Relaxed structures from a DFT study of a vacancy of O next to interstitial H in BeO (P63mc)

They can include metastable forms, forms that only their symmetry keeps from distorting, and reference structures, such as a clean host or a free molecule. Many lattices were held, and may come from another functional. Learned potentials proposed many of the starting structures, and made any amorphous part.

A supercell with the defect (52 Be, 1 H and 51 O atoms, charge -1), relaxed in r2SCAN:
104
Lattice="2.6907 -9.321 0 -9.4176 2.3303 0 0 -4.6605 -8.7411" pbc="T T T"
Be -2.696 -7.754 -8.726
Be 0.002 -7.754 -8.727
Be -4.05 -5.43 -8.731
Be -1.346 -5.442 -8.737
Be -8.057 -3.1 -8.732
O 0.002 -12.428 -7.097
O -6.726 -10.097 -7.096
O -4.029 -10.091 -7.092
O -1.341 -10.101 -7.082
O 1.346 -10.095 -7.096
O -5.384 -7.768 -7.089
O -2.695 -7.768 -7.07
O 0 -7.768 -7.075
O -6.728 -5.436 -7.092
O -4.05 -5.434 -7.075
O -1.346 -5.434 -7.076
O -8.059 -3.102 -7.076
O -5.383 -3.101 -7.094
Be -2.685 -10.872 -6.551
Be -6.734 -8.542 -6.551
Be 1.344 -8.543 -6.554
Be 0.001 -6.208 -6.551
Be -6.724 -3.883 -6.553
Be -4.042 -3.884 -6.562
Be -1.345 -3.885 -6.557
Be -8.062 -1.552 -6.563
Be 0.007 -10.872 -6.55
Be -4.039 -8.542 -6.545
Be -1.346 -8.547 -6.546
Be -5.387 -6.216 -6.548
Be -2.694 -6.209 -6.549
O 0.008 -10.869 -4.905
O -6.736 -8.54 -4.906
O -4.041 -8.546 -4.897
O -1.347 -8.543 -4.899
O 1.344 -8.527 -4.917
O -5.389 -6.221 -4.903
O -2.694 -6.211 -4.897
O -0.002 -6.206 -4.901
O -6.724 -3.887 -4.907
O -4.054 -3.893 -4.929
O -1.345 -3.882 -4.921
O -8.051 -1.56 -4.93
O -5.373 -1.555 -4.903
Be -2.693 -7.766 -4.359
Be -0.003 -7.763 -4.365
Be -6.729 -5.442 -4.366
Be -4.044 -5.443 -4.368
Be -8.069 -3.107 -4.373
Be -5.382 -3.109 -4.37
Be -2.707 -3.114 -4.391
Be 0.018 -3.114 -4.392
Be -6.717 -0.778 -4.367
Be -1.326 -10.101 -4.342
Be 1.344 -10.062 -4.299
Be -5.401 -7.777 -4.341
Be -1.347 -5.421 -4.347
O -2.783 -3.168 -2.8
O 0.094 -3.167 -2.801
O -5.392 -7.78 -2.71
O -2.691 -7.767 -2.716
O -0.006 -7.757 -2.724
O -4.055 -5.458 -2.722
O -6.727 -5.438 -2.724
O -1.347 -5.422 -2.712
O -8.061 -3.122 -2.724
O -5.399 -3.114 -2.722
O -6.7 -0.782 -2.72
O -4.022 -0.78 -2.711
Be 1.341 -8.606 -2.258
Be -1.335 -8.561 -2.19
Be -4.051 -8.545 -2.187
Be -5.397 -6.245 -2.189
Be -2.682 -6.2 -2.192
Be -0.012 -6.199 -2.192
Be -6.734 -3.895 -2.188
Be -4.058 -3.9 -2.204
Be -1.346 -3.716 -2.166
Be -8.047 -1.564 -2.204
Be -5.351 -1.555 -2.187
Be -2.512 -1.601 -2.172
Be -0.174 -1.605 -2.171
H -1.344 -2.184 -1.776
O 1.345 -8.556 -0.554
O -1.35 -8.537 -0.531
O -5.375 -6.208 -0.529
O -2.691 -6.21 -0.533
O 0.002 -6.215 -0.534
O -6.729 -3.887 -0.534
O -4.038 -3.88 -0.536
O -1.346 -3.894 -0.49
O -8.073 -1.553 -0.537
O -5.39 -1.555 -0.529
O -2.736 -1.53 -0.459
O 0.046 -1.53 -0.46
O -6.718 0.778 -0.531
Be -2.689 -7.761 -0.008
Be 0.005 -7.773 -0.017
Be -6.731 -5.446 -0.015
Be -4.033 -5.429 -0.006
Be -1.343 -5.435 -0.001
Be 1.343 -5.435 -0.006
Be -5.382 -3.107 -0.003
Be -6.73 -0.776 -0.006

A supercell with the defect (52 Be, 1 H and 51 O atoms, charge -1), relaxed in HSE06:
104
Lattice="2.6907 -9.321 0 -9.4176 2.3303 0 0 -4.6605 -8.7411" pbc="T T T"
Be -2.695 -7.754 -8.726
Be 0.002 -7.754 -8.728
Be -4.052 -5.429 -8.73
Be -1.346 -5.442 -8.739
Be -8.056 -3.099 -8.731
O 0.002 -12.428 -7.097
O -6.726 -10.097 -7.097
O -4.029 -10.091 -7.092
O -1.342 -10.102 -7.082
O 1.346 -10.095 -7.096
O -5.383 -7.768 -7.089
O -2.695 -7.768 -7.07
O 0 -7.767 -7.075
O -6.728 -5.436 -7.092
O -4.05 -5.434 -7.075
O -1.346 -5.434 -7.077
O -8.059 -3.102 -7.077
O -5.383 -3.101 -7.094
Be -2.685 -10.872 -6.551
Be 0.006 -10.872 -6.55
Be -6.733 -8.541 -6.552
Be 1.344 -8.543 -6.554
Be 0.001 -6.208 -6.552
Be -6.724 -3.883 -6.553
Be -4.042 -3.883 -6.562
Be -1.345 -3.885 -6.558
Be -8.063 -1.552 -6.563
Be -4.039 -8.542 -6.545
Be -1.346 -8.547 -6.547
Be -5.387 -6.216 -6.548
Be -2.694 -6.208 -6.55
O 0.008 -10.869 -4.906
O -6.736 -8.54 -4.908
O -4.041 -8.546 -4.898
O -1.347 -8.544 -4.899
O 1.343 -8.529 -4.917
O -5.389 -6.221 -4.903
O -2.694 -6.211 -4.898
O -0.002 -6.207 -4.901
O -6.725 -3.888 -4.907
O -4.054 -3.893 -4.929
O -1.345 -3.882 -4.922
O -8.051 -1.56 -4.93
O -5.373 -1.555 -4.903
Be -2.693 -7.766 -4.359
Be -0.003 -7.764 -4.365
Be -6.729 -5.443 -4.366
Be -4.044 -5.442 -4.369
Be -8.069 -3.108 -4.373
Be -5.382 -3.109 -4.37
Be -2.706 -3.114 -4.392
Be 0.017 -3.114 -4.393
Be -6.717 -0.778 -4.367
Be -1.326 -10.101 -4.342
Be 1.344 -10.065 -4.303
Be -5.401 -7.777 -4.341
Be -1.347 -5.422 -4.348
O -2.782 -3.165 -2.799
O 0.093 -3.165 -2.801
O -5.391 -7.779 -2.711
O -2.69 -7.766 -2.716
O -0.005 -7.757 -2.724
O -4.054 -5.457 -2.722
O -6.727 -5.438 -2.723
O -1.347 -5.421 -2.712
O -8.062 -3.121 -2.724
O -5.399 -3.114 -2.722
O -6.701 -0.782 -2.72
O -4.024 -0.779 -2.712
Be 1.341 -8.604 -2.253
Be -1.335 -8.561 -2.19
Be -4.05 -8.544 -2.188
Be -5.397 -6.245 -2.189
Be -2.682 -6.2 -2.192
Be -0.012 -6.199 -2.192
Be -6.733 -3.895 -2.188
Be -4.058 -3.9 -2.203
Be -1.346 -3.716 -2.165
Be -8.047 -1.563 -2.204
Be -5.352 -1.554 -2.187
Be -2.513 -1.605 -2.169
Be -0.173 -1.61 -2.168
H -1.345 -2.191 -1.763
O 1.345 -8.555 -0.554
O -1.35 -8.537 -0.531
O -5.375 -6.208 -0.529
O -2.691 -6.21 -0.533
O 0.002 -6.215 -0.535
O -6.729 -3.886 -0.535
O -4.038 -3.88 -0.536
O -1.347 -3.896 -0.489
O -8.073 -1.553 -0.538
O -5.391 -1.555 -0.53
O -2.736 -1.53 -0.461
O 0.046 -1.53 -0.461
O -6.717 0.778 -0.531
Be -2.689 -7.762 -0.007
Be 0.005 -7.773 -0.016
Be -6.731 -5.445 -0.014
Be -4.032 -5.429 -0.006
Be -1.343 -5.436 0
Be 1.343 -5.435 -0.007
Be -5.382 -3.107 -0.003
Be -6.73 -0.776 -0.006

A supercell with the defect (52 Be, 1 H and 51 O atoms, charge -1), relaxed in PBEsol:
104
Lattice="2.6907 -9.321 0 -9.4176 2.3303 0 0 -4.6605 -8.7411" pbc="T T T"
Be -1.343 -10.099 -8.739
Be -2.694 -7.753 -8.729
Be 0.001 -7.754 -8.731
Be -4.055 -5.428 -8.73
Be -8.053 -3.097 -8.73
O 0.002 -12.428 -7.098
O -6.726 -10.097 -7.098
O -4.028 -10.091 -7.092
O -1.341 -10.103 -7.082
O 1.346 -10.095 -7.098
O -5.384 -7.768 -7.089
O -2.695 -7.768 -7.071
O 0.001 -7.768 -7.076
O -6.729 -5.437 -7.092
O -4.051 -5.434 -7.075
O -1.346 -5.434 -7.079
O -8.058 -3.102 -7.077
O -5.383 -3.101 -7.094
Be -2.685 -10.872 -6.55
Be -6.734 -8.541 -6.552
Be 1.343 -8.545 -6.554
Be -2.694 -6.208 -6.551
Be 0.001 -6.208 -6.553
Be -6.723 -3.884 -6.552
Be -4.042 -3.883 -6.563
Be -1.345 -3.885 -6.559
Be -8.062 -1.551 -6.564
Be 0.008 -10.872 -6.55
Be -4.039 -8.542 -6.545
Be -1.346 -8.547 -6.548
Be -5.388 -6.217 -6.548
O 0.01 -10.868 -4.905
O -6.738 -8.539 -4.908
O -4.042 -8.545 -4.897
O -1.348 -8.544 -4.9
O 1.343 -8.531 -4.916
O -5.389 -6.222 -4.903
O -2.693 -6.211 -4.898
O -0.002 -6.207 -4.902
O -6.725 -3.888 -4.906
O -4.054 -3.893 -4.93
O -1.345 -3.883 -4.923
O -8.051 -1.559 -4.931
O -5.372 -1.555 -4.902
Be -2.693 -7.766 -4.359
Be -0.003 -7.765 -4.365
Be -6.73 -5.444 -4.365
Be -4.044 -5.442 -4.368
Be -8.07 -3.107 -4.373
Be -5.382 -3.109 -4.369
Be -2.706 -3.113 -4.394
Be 0.017 -3.113 -4.395
Be -6.717 -0.778 -4.366
Be -1.325 -10.101 -4.342
Be 1.345 -10.067 -4.292
Be -5.401 -7.777 -4.341
Be -1.347 -5.421 -4.348
O -2.783 -3.164 -2.8
O 0.095 -3.163 -2.802
O -5.395 -7.782 -2.709
O -2.689 -7.766 -2.715
O -0.005 -7.758 -2.723
O -4.055 -5.457 -2.721
O -6.728 -5.441 -2.722
O -1.346 -5.415 -2.71
O -8.062 -3.121 -2.724
O -5.4 -3.114 -2.721
O -6.699 -0.782 -2.72
O -4.019 -0.781 -2.71
Be 1.34 -8.614 -2.255
Be -1.335 -8.561 -2.189
Be -4.05 -8.545 -2.187
Be -5.398 -6.245 -2.187
Be -2.682 -6.199 -2.191
Be -0.011 -6.199 -2.191
Be -6.734 -3.896 -2.187
Be -4.059 -3.9 -2.201
Be -1.345 -3.718 -2.166
Be -8.046 -1.563 -2.203
Be -5.35 -1.555 -2.186
Be -2.512 -1.597 -2.175
Be -0.174 -1.601 -2.174
H -1.345 -2.196 -1.75
O 1.345 -8.557 -0.558
O -1.351 -8.537 -0.531
O -5.374 -6.207 -0.529
O -2.691 -6.21 -0.533
O 0.002 -6.216 -0.535
O -6.729 -3.887 -0.535
O -4.038 -3.88 -0.537
O -1.347 -3.898 -0.489
O -8.074 -1.553 -0.539
O -5.392 -1.555 -0.53
O -2.738 -1.529 -0.463
O 0.048 -1.528 -0.463
O -6.717 0.778 -0.531
Be -2.689 -7.761 -0.007
Be 0.006 -7.774 -0.018
Be -6.731 -5.446 -0.015
Be -4.032 -5.428 -0.005
Be 1.343 -5.435 -0.007
Be -5.382 -3.107 -0.002
Be -6.732 -0.775 -0.005
Be -1.346 -0.784 -0.002

A supercell with the defect (52 Be, 1 H and 51 O atoms, charge -1), relaxed in RPBE:
104
Lattice="2.6907 -9.321 0 -9.4176 2.3303 0 0 -4.6605 -8.7411" pbc="T T T"
Be -2.694 -7.752 -8.731
Be 0.001 -7.752 -8.732
Be -4.054 -5.428 -8.731
Be -8.055 -3.097 -8.731
O 0.003 -12.427 -7.098
O -6.726 -10.097 -7.098
O -4.028 -10.09 -7.092
O -1.34 -10.102 -7.081
O 1.346 -10.095 -7.096
O -5.385 -7.769 -7.088
O -2.695 -7.767 -7.072
O 0.001 -7.768 -7.076
O -6.729 -5.437 -7.091
O -4.051 -5.434 -7.076
O -1.346 -5.435 -7.079
O -8.059 -3.102 -7.077
O -5.383 -3.101 -7.094
Be -2.685 -10.872 -6.55
Be 1.343 -8.546 -6.552
Be -2.694 -6.208 -6.551
Be 0.001 -6.208 -6.553
Be -6.724 -3.884 -6.552
Be -4.041 -3.883 -6.564
Be -1.345 -3.886 -6.559
Be -8.063 -1.551 -6.564
Be 0.009 -10.872 -6.548
Be -6.735 -8.541 -6.549
Be -4.039 -8.541 -6.545
Be -1.346 -8.546 -6.548
Be -5.388 -6.217 -6.548
O 0.012 -10.867 -4.9
O -6.74 -8.538 -4.902
O -4.043 -8.545 -4.897
O -1.349 -8.544 -4.9
O 1.343 -8.533 -4.912
O -5.388 -6.222 -4.903
O -2.693 -6.211 -4.898
O -0.002 -6.208 -4.901
O -6.725 -3.889 -4.906
O -4.053 -3.892 -4.93
O -1.345 -3.883 -4.923
O -8.051 -1.559 -4.93
O -5.371 -1.554 -4.902
Be -2.693 -7.766 -4.359
Be -0.004 -7.766 -4.364
Be -6.729 -5.445 -4.364
Be -4.044 -5.442 -4.368
Be -8.07 -3.107 -4.373
Be -5.382 -3.109 -4.369
Be -2.705 -3.113 -4.393
Be 0.016 -3.113 -4.394
Be -6.717 -0.778 -4.366
Be -1.324 -10.101 -4.341
Be 1.344 -10.064 -4.276
Be -5.402 -7.776 -4.34
Be -1.347 -5.421 -4.347
O -2.781 -3.163 -2.799
O 0.093 -3.162 -2.801
O -5.4 -7.782 -2.708
O -2.691 -7.766 -2.715
O -0.004 -7.762 -2.723
O -4.055 -5.458 -2.721
O -6.73 -5.445 -2.722
O -1.346 -5.416 -2.709
O -8.062 -3.122 -2.724
O -5.4 -3.115 -2.721
O -6.698 -0.782 -2.719
O -4.014 -0.781 -2.709
Be 1.34 -8.628 -2.263
Be -1.335 -8.561 -2.189
Be -4.052 -8.545 -2.187
Be -5.398 -6.245 -2.187
Be -2.682 -6.199 -2.191
Be -0.011 -6.201 -2.192
Be -6.735 -3.898 -2.187
Be -4.058 -3.899 -2.201
Be -1.345 -3.714 -2.167
Be -8.046 -1.563 -2.202
Be -5.348 -1.556 -2.186
Be -2.503 -1.589 -2.181
Be -0.183 -1.594 -2.179
H -1.344 -2.189 -1.763
O 1.345 -8.561 -0.562
O -1.351 -8.537 -0.531
O -5.374 -6.207 -0.529
O -2.691 -6.21 -0.533
O 0.002 -6.217 -0.536
O -6.73 -3.888 -0.535
O -4.038 -3.879 -0.537
O -1.346 -3.896 -0.491
O -8.074 -1.553 -0.539
O -5.391 -1.555 -0.529
O -2.737 -1.527 -0.466
O 0.046 -1.527 -0.466
O -6.718 0.778 -0.531
Be -2.689 -7.761 -0.007
Be 0.007 -7.775 -0.019
Be -6.732 -5.447 -0.016
Be -4.031 -5.428 -0.005
Be -1.342 -5.438 0.001
Be 1.343 -5.436 -0.006
Be -5.383 -3.108 -0.002
Be -6.732 -0.776 -0.005
Be -1.346 -0.785 -0.002
